First-principles data

- Si2N2O [Cmc2_1], -2.4% (001) biaxial strain: DFT (LDA) calculated smallest direct gap 5.976 eV